Computed values

Compound & Space group & Case & Theory & Remark & Result \\
\hline
ErNi2Ge & Pnma & - & PBE & - & lattice constant a 7.052 Å; b 6.511 Å; unit-cell parameter c 5.457 Å \\
V2MnCo & P4/mmm & - & PBEsol & - & lattice constant a 2.853 Å; unit-cell parameter c 5.646 Å; density ρ 7.795 g/cm^3; mean NN distance 2.453 Å \\
WTiS2Se2 & P3m1 & at 6 GPa & rev-vdW-DF2 & - & lattice constant a 3.272 Å; unit-cell parameter c 11.54 Å; density ρ 7.046 g/cm^3; mean NN distance 2.438 Å; distance from selenium to the closest atom in its first coordination shell 2.517 Å; longest Se bond length in the first coordination shell 2.554 Å \\
ScCu$_{2}$InO$_{4}$ (scandium copper indium oxide) & #10 & ε$_{biax}$ = -0.5% in the (001) plane & PBE & - & lattice constant a 5.718 Å; b 3.286 Å; unit-cell parameter c 6.099 Å; density ρ 5.340 g/cm^3; mean NN distance 1.929 Å; distance from indium to the closest atom in its first coordination shell 2.193 Å \\
intermetallic CoAuCu$_{2}$Sn$_{4}$ & #156 & at 3 gigapascals & PBE & - & lattice constant a 4.086 Å; unit-cell parameter c 10.53 Å; density ρ 9.356 g/cm^3; mean NN distance 2.604 Å; distance from cobalt to the closest atom in its first coordination shell 2.505 Å; longest Co bond length in the first coordination shell 2.684 Å \\
Al$_{4}$HfZrC$_{5}$ (aluminum hafnium zirconium carbide) & #160 & ε$_{biax}$ = +1.5% in the (0001) plane & r²SCAN & - & lattice constant a 3.378 Å; unit-cell parameter c 40.65 Å; density ρ 5.429 g/cm^3; mean NN distance 2.096 Å; distance from hafnium to the closest atom in its first coordination shell 2.349 Å; longest Hf bond length in the first coordination shell 2.375 Å \\
AgInAsCl & #24 & - & PBEsol & - & lattice constant a 6.124 Å; b 6.552 Å; unit-cell parameter c 10.83 Å; density ρ 5.092 g/cm^3; mean NN distance 2.562 Å; distance from chlorine to the closest atom in its first coordination shell 2.679 Å \\
TaMoS$_{4}$ (tantalum molybdenum sulfide) & #187 & ε$_{biax}$ = +1.2% in the (0001) plane & PBE+D3(BJ) & - & lattice constant a 3.264 Å; unit-cell parameter c 11.97 Å; density ρ 6.094 g/cm^3; mean NN distance 2.441 Å; distance from tantalum to the closest atom in its first coordination shell 2.459 Å; longest Ta bond length in the first coordination shell 2.459 Å \\
S & P3221 & +3% uniaxial strain along [1-100] & PBE+D3(BJ) & doubtful & lattice constant a 4.360 Å \\
Zr$_{3}$NbN$_{4}$ (zirconium niobium nitride) & #65 & - & PBEsol & - & lattice constant a 6.381 Å; b 9.012 Å; unit-cell parameter c 3.184 Å; density ρ 7.665 g/cm^3; mean NN distance 2.248 Å \\
intermetallic ZrCd$_{3}$ & #221 & - & PBEsol & - & lattice constant a 4.344 Å; density ρ 8.681 g/cm^3; mean NN distance 3.071 Å \\
Cu$_{2}$Bi$_{2}$AsNCl$_{2}$ & #160 & at 1.5 gigapascals & rVV10 & - & lattice constant a 3.455 Å; unit-cell parameter c 46.83 Å; density ρ 7.254 g/cm^3; mean NN distance 2.446 Å; mean distance between the arsenic site and the 3 closest atoms 2.446 Å \\